Computed values

Crystal & Symmetry & Case & Method & Separation of atomic planes 1 and 2 from the top after relaxation [Å] & Separation of atomic planes 2 and 3 from the top after relaxation [Å] & Separation of atomic planes 3 and 4 from the top after relaxation [Å] \\
\hline
cobalt disilicide & Fm$\bar{3}$m & substrate-free layer, 3.99 nm thick, parallel to the (111) plane, 39-atomic-layer slab, Si-terminated on both sides, unrelaxed spacing of 0.77 Å to the subsurface Co layer & r²SCAN & 0.650 & 0.770 & 1.517 \\
nickel monoaluminide & Pm$\bar{3}$m & substrate-free layer, 1.21 nm thick, parallel to the (110) plane, 6-atomic-layer slab, ordered F adsorption on the top side at a coverage of 8.6 × 10¹⁴ atoms/cm² & r²SCAN & 2.062 & 2.030 & 2.033 \\
MoP & P-6m2 & free-standing 1.12 nm thick (10-10) film, 8 atomic layers, unlike faces with the top one P-terminated, with 9.7 H atoms/nm² adsorbed in an ordered layer on the top face & r²SCAN & 1.096 & 1.827 & 0.911 \\
copper dialuminide & I4/mcm & substrate-free layer, 0.57 nm thick, parallel to the (110) plane, 5-layer slab, Al-terminated on both sides, outermost Al–Al interlayer spacing 1.35 Å before relaxation, ordered H adlayer on the top surface at 4.9 atoms/nm² & r²SCAN & 1.476 & 0.628 & 0.912 \\